crystal	system	functional	remark	result
otherwise H-terminated 4H-SiC(0001)	reaction SiH2(g) + CH3* → CH2(SiH3)* (insertion in a surface bond) at a surface Si atom, neighbouring Si site occupied by H, cell area 0.98 nm²	rev-vdW-DF2//r2SCAN+rVV10	not checked against measurements; a structure isn't fully relaxed	adsorption energy before reaction (negative if bound) -0.32 eV; reaction energy (from the separated reactants to the product) -2.28 eV
clean GaN(10-10) surface	B atom (in BCl2; bonded to 2 Cl, and to N of the surface) of reacted BCl3 (split into BCl2 (on N) and Cl (on Ga)), θ = 1.01 nm⁻²	HSE06 ΔSCF on r2SCAN+rVV10 geometries	not checked against measurements; other products may be lower; less sure, as electrons probably drifted into a level that the hole pulls down	core-level B 1s binding-energy shift (relative to B bonded to 3 Cl in gaseous BCl3) -2.30 eV
atomic H on the Sc-terminated ScSi(010) surface	axes c < a < b, 1.7 H atoms/nm², most stable site	rev-vdW-DF2	this method missed its lab check on pure metals	adsorption energy (H taken from gaseous ½ H2, negative if exothermic) -0.34 eV
H2O adsorbed on the clean m-HfO2(-111) surface	undissociated, 0.76 molecules/nm²	r2SCAN+rVV10	at best metastable, as a reacted form is lower in r2SCAN+rVV10	shortest bond from adsorbate O to surface Hf 2.22 Å; shortest hydrogen bond (O-H···O, from the adsorbate's H to the acceptor) 1.45 Å; largest change in O-H bond length on adsorption 0.104 Å
GaAs (F-43m) with Mg on 3.7% of the Ga sites (8.1×10²⁰ cm⁻³)	periodic array of neutral dopants, at the undoped r2SCAN lattice, no spin-orbit coupling	HSE06 on r2SCAN geometries	not checked against measurements	Fermi level below the valence band edge (undoped host with as many holes in jellium) 0.264 eV
outward diffusion of O at the Al-terminated θ-CuAl2(001) surface	1.4 O atoms/nm², from its most stable site up to 2.15 Å deep to that on the surface	rev-vdW-DF2	not checked against measurements	overall barrier (without zero-point energy) 1.01 eV; zero-point correction to the barrier -0.03 eV; rate prefactor (300 °C) 7.3e+12 s⁻¹
the gas-phase ion-pair formation e⁻ + CFClI2 → CFI2⁺ + Cl⁻ + e⁻	-	r2SCAN-D4//ωB97X-D3(BJ)	not checked against measurements	thermochemical threshold energy at 0 K 7.06 eV
substitutional Mg at a site 1.9 Å below the Pd(100) surface	-	rev-vdW-DF2	-	height of Mg above the clean surface's top atoms -1.89 Å; displacement of Mg from the lattice site 0.04 Å; distance from Mg to the nearest Pd 2.73 Å; Bader charge of Mg 1.54 e; largest displacement of a host atom 0.02 Å